At the rev-vdW-DF2 level, rock-salt SrPo shows a bulk modulus of 31 GPa.
At the DFT (PBEsol) level, trigonal LiGaPb2O6 in No. 162 shows a bulk modulus of 136 GPa.